Computed values

WVSe2Te2, isolated sheet, +6% uniaxial strain along a shortest lattice vector | PW91 | near-Fermi-level density of states (DOS, window half-width ≈ 0.2 eV) 0.561 states/eV per atom
TaNb3V2C6 (C2/m), +1.6% uniaxial strain along [010] | GGA-PBEsol | near-Fermi-level density of states (DOS, window half-width ≈ 0.4 eV) 0.429 states/eV per atom | E_strain 4.089 meV per atom | longitudinal stress in uniaxial tension (+) or compression (−) 7.805 GPa
Sn2S3Se (P3m1), -3.6% biaxial strain in the (0001) plane | PBE+D3(BJ) (remark: doubtful: the gap is so narrow that the bands may be inverted) | me* 0.32 mₑ
CsCu3S2 (P-3m1) | r²SCAN+D3(BJ) | reciprocal of the direction-averaged inverse hole effective mass 0.748 mₑ